{"formula": "an isolated pair of neutral Os and Au atoms", "case": "lowest electronic state found, relative to the separate atoms", "xc": "scalar-relativistic r2SCAN", "remark": "not checked against measurements; lacks spin-orbit coupling, which matters here", "interaction potential at an internuclear distance of 1.2 Å [eV]": 125.4, "interaction potential at an internuclear distance of 1.3 Å [eV]": 79.21, "interaction potential at an internuclear distance of 1.4 Å [eV]": 50.07, "interaction potential at an internuclear distance of 1.5 Å [eV]": 31.40, "interaction potential at an internuclear distance of 1.6 Å [eV]": 19.27, "interaction potential at an internuclear distance of 1.8 Å [eV]": 6.032}
{"formula": "Sc-substituted wurtzite GaN (66.7% cation-site substitution)", "case": "stress-free, one quasi-random Sc32Ga16N48 cell", "xc": "r2SCAN+rVV10", "remark": "the same calculation in HSE06 missed its lab check", "computed energy band gap (counting any defect levels) [eV]": 1.74}
{"formula": "the gas-phase reaction Hf(CH3)2Cp2 + C6H5OH → Hf(OC6H5)(CH3)2Cp + CpH", "case": "second reactant: a molecular model of a phenolic hydroxyl; surface modeled: an oxidised carbon mask, or a resist", "xc": "ωB97X-D3(BJ)", "ΔS_rxn at 298 K and 1 bar [J/(mol K)]": 28.0, "zero-point energy correction to the reaction enthalpy [kJ mol⁻¹]": -10.8}
{"formula": "gas-phase reaction Li(OiPr) → Li + OiPr", "xc": "ωB97M-V//PBE0-D3(BJ)", "remark": "not checked against measurements", "bond dissociation enthalpy (BDE) at 298 K [kJ mol⁻¹]": 382.1, "G(products) − G(reactants) at 298 K and 1 bar [kJ mol⁻¹]": 347, "G(products) − G(reactants) at 500 K and 1 bar [kJ mol⁻¹]": 322, "G(products) − G(reactants) at 700 K and 1 bar [kJ mol⁻¹]": 298}
{"formula": "reaction RhCp(CO)2* → Rh(CO)2* + (Cp)* on Rh(111) precovered with 1.9 (Cp) per nm²", "case": "1.57 nm² cell", "xc": "rev-vdW-DF2", "remark": "DFT didn't follow the whole path", "Rh–C distance in the transition state, breaking bond [angstrom]": 2.60, "absolute value of the transition-state imaginary frequency, frozen slab [cm⁻¹]": 77, "net atomic Bader charges summed over the adsorbate in the transition state [e]": -0.74, "change in forward activation energy on including zero-point energy [eV]": -0.09}
{"formula": "ruthenium aluminide (RuAl)", "sg": "Pm3̄m", "case": "substitutional Co on the Al site", "xc": "DFT (r2SCAN)", "remark": "it's magnetic in only some functionals", "Ω_rel (supercell size: 216 sites) [Å^3]": -1.2, "shortest defect–Ru distance [angstrom]": 2.55, "Bader charge on the Co point-defect atom [e]": 0.33, "Co defect site moment along the supercell's total magnetic moment [μ_B]": 2.12}
{"formula": "p(2×1)-O/Mo(110) (0.5 ML, threefold hollow)", "case": "C atom (in C3H7Cl2Si; bonded to 3 H and C) of reacted Si(nPr)Cl3 (split into C3H7Cl2Si (on O) and Cl (on Mo)), coverage 0.89 per nm²", "xc": "r2SCAN on r2SCAN+rVV10 geometries", "remark": "other products may be lower", "ground-state Bader charge of C [e]": 0.02, "Q_Bader of C (final state, incl. core-hole charge) [e]": -1.12, "adsorbate's uptake of Bader electrons in response to core ionisation (overstates the charge transfer)": 0.26}
{"formula": "reaction H2* + I* → HI* + H* on Si-terminated hexagonal MoSi2(10-11)", "xc": "RPBE//rev-vdW-DF2", "remark": "not checked against measurements; the surface itself rearranges", "surface reaction energy ΔE, each adsorbate in its own cell [eV]": 0.76}
{"formula": "amorphous Ga-Zn oxide (Ga:Zn = 5:1)", "case": "Ga atom (neighbours O at 1.81, 1.90 and 1.94 Å; nearest metal Ga at 3.06 Å; 1.97 Å from the defect) with the most spin in its sphere at an O vacancy (charge +1; the missing O was bonded to 3 Ga; nearest metals Ga at 1.6 Å, Ga at 2.0 Å, Ga at 2.1 Å, Zn at 3.1 Å and Ga at 3.1 Å)", "xc": "HSE06 on r2SCAN geometries", "remark": "not checked against measurements; a learned potential made the glass; this method's Ga and In couplings were 30 to 70% too small in two measured radicals; the isotropic part lacks core polarization; this form is never the stable one in HSE06", "A_iso(⁶⁹Ga) [MHz]": 3292, "⁶⁹Ga principal HFCC (smallest in magnitude) [MHz]": 3216, "intermediate-magnitude ⁶⁹Ga A-tensor principal component [MHz]": 3216, "principal value of A(⁶⁹Ga) with the largest magnitude [MHz]": 3444}
{"formula": "model Ru native oxide: disordered RuO₂ overlayer on Ru(0001), 3.8 OH per nm²", "case": "tetrakis(dimethylamido)hafnium adsorbed, 1.57 nm² cell", "xc": "r2SCAN+rVV10", "remark": "not checked against measurements; a structure isn't fully relaxed; includes a change of the surface's moments; includes a rearrangement of the surface; one patch of a glass that a learned potential made", "E_ads of the molecule (negative = bound) [eV]": -3.82}
{"formula": "amorphous InGaZnO₄ surface with OH at an areal density of 6.9 nm⁻²", "case": "C atom (bonded to 3 H and N; C-N 1.47 Å; one of 5 alike) of intact adsorbed ZrCp(NMe2)3, coverage 0.86 per nm²", "xc": "r2SCAN ΔSCF on r2SCAN+rVV10 geometries", "remark": "its lab check passed, but had no case like this; one small patch, and a learned potential made the glass; the surface is metastable, as it has a lower form; at best metastable, as a reacted form is lower", "C 1s core-level binding energy (CLBE, from the surface's pre-adsorption vacuum level, aligned to one measured peak) [eV]": 290.43}
{"formula": "a-In–Ga–Zn–O with cation ratio In:Ga:Zn = 10:1:1", "case": "In atom (bonded to 4 O; 3.94 Å from the defect) at an O vacancy (charge +2; the missing O was bonded to 3 In and 1 Zn; nearest metals Zn at 2.1 Å, In at 2.2 Å, In at 2.3 Å, In at 2.3 Å and Ga at 3.4 Å)", "xc": "DFT (r2SCAN)", "remark": "not checked against measurements; a learned potential made the glass; without the cell's charged background, about 0.2 eV higher per unit of positive charge; with the core hole its sign may differ", "initial-state In 1s core-level binding energy shift relative to the In average in the defect-free film [eV]": 0.39, "initial-state ΔBE(In 1s) vs. the same atom without the defect [eV]": 0.00}
{"formula": "Si–O scission in SiO₂ by F⁻(aq) with NH₄⁺(aq) (cluster model: Si(OH)₃-OSi(OH)₃)", "case": "3 further explicit waters, etchant at 1 mol/L, its parts already together, associative path", "xc": "ωB97M-V/SMD//B3LYP-D4", "remark": "this method missed its lab check", "gas-phase electronic energy component of the Gibbs free energy of activation at 25 °C [kJ mol⁻¹]": 13.3, "implicit solvation contribution to the free energy barrier at 25 °C [kJ mol⁻¹]": -43.6, "zero-point correction to the Gibbs free energy barrier at 25 °C [kJ mol⁻¹]": 16.1, "ΔH‡_thermal (25 °C, excl. ZPE) [kJ mol⁻¹]": -4.7, "entropic barrier −TΔS‡ at 25 °C [kJ mol⁻¹]": 65.7}
{"formula": "a-In–Ga–Zn–O with cation ratio In:Ga:Zn = 2:1:1", "case": "O atom (bonded to 2 In and 1 Zn; 3.81 Å from the defect) at interstitial H (charge -1; as a hydroxyl; nearest metals Ga at 2.4 Å, Zn at 2.6 Å, Ga at 2.6 Å, Ga at 2.6 Å and In at 2.9 Å)", "xc": "DFT (r2SCAN)", "remark": "such values missed their lab check; a learned potential made the glass; the structure isn't a minimum in HSE06; metals trap two of the electrons, and in HSE06 such forms are almost never as stable as charge +1; includes a lasting rearrangement of the glass", "¹⁷O quadrupole coupling constant (C_Q) [MHz]": 5.18, "asymmetry parameter η of the electric field gradient tensor": 0.62}
{"formula": "fluorinated m-ZrO₂(1̄11), F areal density 18.0 × 10¹⁴ cm⁻²", "case": "ligand transfer F* + SiHCl(CH3)2 → Cl* + SiHF(CH3)2, which hands Cl to a top Zr atom (originally bonded to 5 F and 3 O), 1.33 nm² cell", "xc": "transition-state theory on RPBE//r2SCAN+rVV10", "remark": "r2SCAN+rVV10 missed its lab check on barriers; a lower path may exist; the starting site has a lower form; the surface is metastable, as it has a lower form", "log10 of the reaction rate per free site (s⁻¹) from the gas at 1 Torr and 150 °C": -25.1, "log10 of the reaction rate per free site (s⁻¹) from the gas at 1 Torr and 250 °C": -20.2, "log10 of the reaction rate per free site (s⁻¹) from the gas at 1 Torr and 350 °C": -16.9}
{"formula": "SiCl₃F(ads) → SiCl₃(ads) + F(ads) on Si-terminated NiSi₂(111)", "xc": "rev-vdW-DF2", "remark": "not checked against measurements", "surface reaction energy ΔE, each adsorbate in its own cell [eV]": -0.82}
{"formula": "Co at the (101̄3)[12̄10] symmetric tilt grain boundary in hcp Ru", "case": "substituting for Ru, 1.5 solute atoms per nm²", "xc": "LDA + Landauer transport", "remark": "the same calculation in r2SCAN missed its lab check on pure metals' clean boundaries; the functionals differ widely on the added resistance; what a magnetic solute adds depends strongly on the functional; the functionals differ on the solute's moment; may not be converged; its magnetic state is unsure", "ΔRA relative to the clean boundary [fΩ m²]": 0.005, "resistance–area product (RA) [fΩ m²]": 0.323, "mean electron reflectance [%]": 36.3, "area-normalised Landauer conductance, G/A [×10¹⁵ S/m²]": 1.122}
{"formula": "a 3-atom Rh cluster on bare TiC(100)", "case": "lowest form found, unreacted with the surface", "xc": "DFT (PBEsol)", "remark": "the same calculation in r2SCAN+rVV10 missed its lab check; rests on an intact structure that is metastable against reacting with the surface", "average adatom–adatom binding energy per atom of the cluster, isolated-adatom reference (positive = attractive) [eV]": 0.48, "ΔE for detaching one adatom to infinite separation on the surface [eV]": 0.64, "energy per atom above the bulk-metal reference [eV]": 1.13, "average binding energy per atom of the supported cluster, free-atom reference (positive = bound) [eV]": 5.55}
{"formula": "a 4-atom W cluster on α-cristobalite SiO2(101) with 4.9 NH2 per nm²", "case": "lowest form found, unreacted with the surface", "xc": "r2SCAN+rVV10", "remark": "this method missed its lab check; may include a change of the surface itself; rests on an intact structure that is metastable against reacting with the surface; the surface is metastable, as it has a lower form; the flat form isn't level", "average adatom–adatom binding energy per atom of the cluster, isolated-adatom reference (positive = attractive) [eV]": 3.26, "ΔE for detaching one adatom to infinite separation on the surface [eV]": 5.14, "energy per atom above the bulk-metal reference [eV]": 4.15, "average binding energy per atom of the supported cluster, free-atom reference (positive = bound) [eV]": 4.20, "splitting energy into 2-atom + 2-atom adsorbed clusters [eV]": 5.41}
{"formula": "the aqueous cleavage of the Si-H bond of Si(GeH3)(SiH3)(OH)-H (a cluster model of SiGe) by water", "case": "3 further explicit waters, in pure water, an alternative to the lowest path found, associative path", "xc": "r2SCAN-D4/SMD//B3LYP-D4", "remark": "this method missed its lab check; a structure keeps a stray imaginary mode", "ΔG‡(25 °C, largest rise from reactants or any earlier minimum) [kJ mol⁻¹]": 83.3}
{"formula": "amorphous In-Ga-Zn oxide (In:Ga:Zn = 2:3:1)", "case": "Ga atom (bonded to 4 O at 1.82 to 1.88 Å), defect-free, quenched sample 2", "xc": "r2SCAN with semicore states", "remark": "such values missed their lab check; a learned potential made the glass", "⁷¹Ga QCC (C_Q) [MHz]": 17.0}
{"formula": "Ce-substituted wurtzite Zn₀.₆₇Mg₀.₃₃O (cation-site fraction 4.17%) with compensating cation vacancies (cation-site fraction 4.17%)", "case": "stress-free, one quasi-random Zn28Mg16Ce2O48 cell", "xc": "hybrid DFT (HSE06)", "remark": "not checked against measurements", "unit-cell parameter a [angstrom]": 3.304, "cell length c [angstrom]": 5.099}
{"formula": "yttrium aluminum nitride YAl₃N₄", "sg": "Cm", "case": "substitutional Ni on the Y site, an ordered alloy, with the pure elements as reservoirs", "xc": "rev-vdW-DF2 with HSE06 band edges", "remark": "not checked against measurements", "formation energy for E_F in the middle of the band gap [eV]": 3.50, "stable charge state q at midgap E_F [e]": 0.00}
{"formula": "an isolated pair of neutral Pt and Hg atoms", "case": "lowest electronic state found, head-on collision, by centre-of-mass energy", "xc": "scalar-relativistic ωB97M-V", "remark": "not checked against measurements; lacks spin-orbit coupling, which matters here", "r_min at 1 eV [angstrom]": 2.120, "r_min at 3 eV [angstrom]": 2.000, "r_min at 10 eV [angstrom]": 1.800, "r_min at 30 eV [angstrom]": 1.572, "r_min at 100 eV [angstrom]": 1.296}
{"formula": "In₂O₃(111) (bixbyite, Ia-3, fluorinated surface, 10.1 F/nm²)", "case": "etch step *InF4 + *O + HF(g) + HF(g) → *InF4-F + *O-H + HF(g) (HF splitting its H-F bond over InF4 and O, with a second HF as the proton's relay), 1.78 nm² cell", "xc": "RPBE//r2SCAN+rVV10", "remark": "not checked against measurements; the surface has many forms, and lower ones may exist", "E_rxn, isolated reactants to isolated products [eV]": -0.21, "E(adsorbed products) − E(separated reactants) [eV]": -0.76, "desorption energy of the gaseous reaction product [eV]": 0.54}
{"formula": "model native oxide of W: a-WO₃, 4.1 OH nm⁻²", "case": "reaction C2H5O* → C2H4 + O* + H* at a full inhibitor layer of ethanol (bound by EtOH + OH* → C2H5O* + H2O; 3.4 per nm²), 1.46 nm² cell", "xc": "HSE06-D3(BJ)//r2SCAN+rVV10", "remark": "r2SCAN+rVV10 missed its lab check on layers' densities and losses; a lower path may exist; may be too low, as electrons probably enter the slab's coarsely sampled conduction band; one patch of a glass that a learned potential made", "activation energy barrier [eV]": 1.92}
{"formula": "NO adsorbed on Si0.5Ge0.5(100)-(2×1), with one H on each dimer atom", "case": "coverage 0.82 per nm², reacted: its N on 1 Ge and 1 Si, inserted into a surface bond, and in the surface 1 Ge-Si bond opened", "xc": "ωB97M-V//r2SCAN+rVV10", "remark": "not checked against measurements; one random arrangement of the alloy; other products may be lower", "energy of reactive adsorption from the gas phase, negative for exothermic adsorption [eV]": -0.88}
{"formula": "second intermediate in the aqueous cleavage of the Zr-O bond of ZrF3-OZr(OH)3 (a cluster model of ZrO2) by HF with H3O⁺", "case": "3 further explicit waters, etchant at 1 mol/L, its parts already together, a path on which the metal first binds the new group; at this point: with the bond whole and a new group other than water on the metal", "xc": "B3LYP-D4/C-PCM", "Zr–O_LG distance (LG: leaving group) [angstrom]": 2.402}
{"formula": "Li/P co-substituted wurtzite GaN with cation-site fractions of 12.5% Li and 12.5% P", "case": "stress-free, one quasi-random Ga36Li6P6N48 cell, single domain", "xc": "DFT (PBEsol)", "remark": "not checked against measurements", "C11 [GPa]": 270, "C12 [GPa]": 100, "C13 [GPa]": 77, "C33 [GPa]": 285, "C44 [GPa]": 76}
{"formula": "Ta(NH3)Br4 adsorbed on N-terminated ε-TaN(10-11)", "xc": "RPBE//rev-vdW-DF2", "remark": "the same calculation in rev-vdW-DF2 missed its lab check; some starts fell apart, so it may be short-lived", "formation energy relative to Ta(s), HBr(g), NH₃(g) and H₂(g) [eV]": -6.20}
{"formula": "amorphous Al2O3 with 7.2 OH per nm²", "case": "C atom (bonded to H and 2 N; one of 2 alike) of intact adsorbed 1,2,4-triazole, coverage 0.90 per nm²", "xc": "PBEsol ΔSCF on r2SCAN+rVV10 geometries", "remark": "not checked against measurements; one small patch, and a learned potential made the glass; the surface is metastable, as it has a lower form; less sure, as electrons probably drifted into a level that the hole pulls down", "core-level C 1s binding-energy shift (relative to C bonded to H and 2 N in gaseous triazole, 1.32 and 1.36 Å from its heavy neighbours) [eV]": -0.14}
{"formula": "hafnium germanide Hf₂Ge", "sg": "I4/mcm", "case": "r2SCAN structure", "xc": "LAK + Boltzmann transport with a constant mean free path", "remark": "the same calculation in r2SCAN missed its lab check; so anisotropic that a polycrystal's value can lie far from the mean", "ordinary low-field Hall coefficient R_H for B ∥ a at 295 K (negative for electrons) [×10⁻¹⁰ m³/C]": 0.720, "ordinary weak-field Hall coefficient at 295 K with the field along the c axis (negative for electron-like carriers) [×10⁻¹⁰ m³/C]": 13.2, "ordinary R_H at 295 K (low-field limit, directional average, negative if electron-like) [×10⁻¹⁰ m³/C]": 4.87}